Calculated properties

CdI2 (R-3m) was studied in r2SCAN+rVV10, where its ρ equals 5.65 g/cc, its decomposition energy (negative if stable) equals -80 meV per atom and its cohesive energy equals 2.12 eV per atom. Experiment gives CdI2 (phase not stated) a cohesive energy of 1.82 eV per atom (heats of formation). Experiment gives CdI2 (α (C6), P-3m1) a density of 5.67 g/cm³.

Within r2SCAN, ScMg4 (R-3m) is found to have a ρ of 2.07 g/cc, a decomposition energy (negative if stable) of 36 meV per atom, a cohesive energy of 2.16 eV per atom and a DOS at E_F of 0.61 per eV per atom.

LuBi(PO4)2 (P3221) was studied in r2SCAN, where its ρ equals 5.52 g/cc, its decomposition energy (negative if stable) equals 51 meV per atom and its cohesive energy equals 5.63 eV per atom.

Within r2SCAN, MoGe (No. 198) is found to have a ρ of 9.12 g/cc, a decomposition energy (negative if stable) of 73 meV per atom, a cohesive energy of 4.83 eV per atom and a DOS at E_F of 0.67 per eV per atom.

NbTaO5 (No. 8) was studied in PBE+D3, where its ρ equals 5.98 g/cc.

Within r2SCAN, InGeP (No. 44) is found to have a ρ of 4.88 g/cc and a cohesive energy of 3.41 eV per atom.

HfSb2 (hafnium diantimonide) (No. 140) was studied in r2SCAN, where its ρ equals 9.77 g/cc and its DOS at E_F equals 0.14 per eV per atom.

Within r2SCAN, LaCaSrH7 (No. 156) is found to have a ρ of 3.38 g/cc, a decomposition energy (negative if stable) of 38 meV per atom and a cohesive energy of 3.06 eV per atom.

SnPb3Se3I2 (No. 160) was studied in r2SCAN+rVV10, where its ρ equals 6.96 g/cc, its decomposition energy (negative if stable) equals 25 meV per atom and its cohesive energy equals 3.27 eV per atom.

Within r2SCAN+rVV10, Zn2MnAs2 (No. 164) is found to have a ρ of 6.08 g/cc, a decomposition energy (negative if stable) of 38 meV per atom and a cohesive energy of 2.83 eV per atom.

Within r2SCAN, LuCs3Ge3O9 (No. 63) is found to have a ρ of 5.07 g/cc, a decomposition energy (negative if stable) of 51 meV per atom and a cohesive energy of 4.90 eV per atom.

Within r2SCAN+rVV10, beta-vanadium pentoxide is found to have a ρ of 3.93 g/cc and a cohesive energy of 5.86 eV per atom. As measured, V2O5 (orthorhombic, Pmmn) has a density of 3.36 g/cm³ and a cohesive energy of 3802 kJ/mol (atomization energy at 0 K).

Within r2SCAN+rVV10, MnKSb (No. 129) is found to have a ρ of 4.13 g/cc, a decomposition energy (negative if stable) of -165 meV per atom and a cohesive energy of 2.94 eV per atom.

Within r2SCAN+rVV10, SrLiAs (No. 62) is found to have a ρ of 4.10 g/cc, a decomposition energy (negative if stable) of -68 meV per atom and a cohesive energy of 3.43 eV per atom.

Within r2SCAN+D4, SbOBr (antimony oxybromide) (No. 15) is found to have a ρ of 4.92 g/cc.

B2 AlSc (No. 221) was studied in r2SCAN, where its ρ equals 3.12 g/cc, its cohesive energy equals 4.28 eV per atom and its DOS at E_F equals 0.36 per eV per atom.

Within r2SCAN, Na5Bi2H (Amm2) is found to have a ρ of 4.01 g/cc and a decomposition energy (negative if stable) of 60 meV per atom.

Within r2SCAN+rVV10, PbAg2Ra2 (No. 71) is found to have a ρ of 8.76 g/cc, a cohesive energy of 2.91 eV per atom and a DOS at E_F of 0.209 per eV per atom.

Within r2SCAN, W2LaO6 (No. 123) is found to have a ρ of 8.31 g/cc, a decomposition energy (negative if stable) of 97 meV per atom, a cohesive energy of 6.72 eV per atom and a DOS at E_F of 0.13 per eV per atom.

Tc2Mo2AcGe2 (No. 65) was studied in PBE, where its ρ equals 9.28 g/cc, its decomposition energy (negative if stable) equals 37 meV per atom, its cohesive energy equals 5.62 eV per atom and its DOS at E_F equals 0.68 per eV per atom.

Within r2SCAN+rVV10, K2HfTe3 (P63/mcm) is found to have a ρ of 5.05 g/cc, a decomposition energy (negative if stable) of 17 meV per atom and a cohesive energy of 3.83 eV per atom.

Ta2Se3S3 (P21/m) was studied in vdW-DF3-opt2, where its ρ equals 7.20 g/cc, its decomposition energy (negative if stable) equals 24 meV per atom and its DOS at E_F equals 0.09 per eV per atom.

HfCl (hafnium monochloride) (No. 166) was studied in rev-vdW-DF2, where its ρ equals 8.19 g/cc, its decomposition energy (negative if stable) equals -102 meV per atom and its DOS at E_F equals 0.20 per eV per atom.

Within r2SCAN, Sr3PbO4 (Pm-3m) is found to have a ρ of 6.42 g/cc, a decomposition energy (negative if stable) of 28 meV per atom and a cohesive energy of 4.96 eV per atom.